Calculations on AuGaGeSe4 (space group #82) (+2.25% shear strain between [001] and [100]) with PBE yield a total energy per atom referenced to zero strain of 0.961 meV/atom and a shear stress component of 0.531 GPa.

With rev-vdW-DF2, we obtain for Cl3NbO (space group #136) (-1.2% biaxial strain in the (001) plane) a total energy per atom referenced to zero strain of 1.125 meV/atom and an avg. in-plane stress (+ = tension) of -0.415 GPa.

Calculations on AlInO6ScY (space group #146) (-1.5% uniaxial strain along [1-100]) with SevenNet-0 (machine-learned potential) yield a total energy per atom referenced to zero strain of 1.534 meV/atom and a uniaxial stress (tension positive) of -2.697 GPa.

Calculations on a free-standing 2D crystal of As (+1% biaxial strain in its plane) with LDA yield a total energy per atom referenced to zero strain of 2.109 meV/atom and a mean in-plane 2D stress (positive = tensile) of 0.861 N/m.

With PET-OMat-S (machine-learned potential), we obtain for Al2CoRu (space group #225) (-2.4% uniaxial strain along [111]) a total energy per atom referenced to zero strain of 7.307 meV/atom and a uniaxial stress (tension positive) of -7.962 GPa.

Calculations on Cu2GaInSe4 (space group I-4) (-1.2% biaxial strain in the (001) plane) with PET-OMat-S (machine-learned potential) yield a total energy per atom referenced to zero strain of 1.402 meV/atom and an avg. in-plane stress (+ = tension) of -0.783 GPa.

Calculations on GeO4Si (space group #65) (+1.5% biaxial strain in the (001) plane, other dimensions held) with PET-OMat-S (machine-learned potential) yield a total energy per atom referenced to zero strain of 5.398 meV/atom and an avg. in-plane stress (+ = tension) of 6.191 GPa.

Calculations on hexagonal GeO2 (+2.4% biaxial strain in the (0001) plane) with PET-OMat-S (machine-learned potential) yield a total energy per atom referenced to zero strain of 3.421 meV/atom and an avg. in-plane stress (+ = tension) of 1.555 GPa.

Calculations on FeMnNi6 (space group #123) (+2.4% biaxial strain in the (110) plane, other dimensions held) with PET-OMat-S (machine-learned potential) yield a total energy per atom referenced to zero strain of 16.33 meV/atom and an avg. in-plane stress (+ = tension) of 9.264 GPa.

Calculations on Co4Fe3 (space group #166) (+2.4% uniaxial strain along [11-20], other dimensions held) with MEAM (force field) yield a total energy per atom referenced to zero strain of 6.074 meV/atom and a uniaxial stress (tension positive) of 6.805 GPa.

Calculations on cubic perovskite BaO3Zr (+2.4% uniaxial strain along [001]) with MACE-MPA-0 (machine-learned potential) yield a total energy per atom referenced to zero strain of 6.322 meV/atom and a uniaxial stress (tension positive) of 5.297 GPa.

Calculations on CdZn3O4 (space group Amm2) (+1% biaxial strain in the (001) plane, other dimensions held) with PET-OMAD-S (machine-learned potential) yield a total energy per atom referenced to zero strain of 2.122 meV/atom and an avg. in-plane stress (+ = tension) of 2.589 GPa.